Simulation summary

* Cu-for-Ru substitution in amorphous Ru₄₆W₂₈N₂₆, sample mean, one value per site: RPBE on r²SCAN geometries (remark: not checked against measurements; a learned potential made the glass; only 1 site gave a value; sites were chosen for an easy hop of the host's atom) vacancy exchange barrier with a neighboring Ru vacancy 0.17 eV, relative activation energy for vacancy hopping vs Ru (barrier difference less binding) -0.52 eV
* B-for-Ru substitution in amorphous Ru₅₀Ta₅₀, sample mean, one value per site: r²SCAN (remark: not checked against measurements; a learned potential made the glass; only 2 sites gave a value; sites were chosen for an easy hop of the host's atom) vacancy exchange barrier with a neighboring Ru vacancy 1.23 eV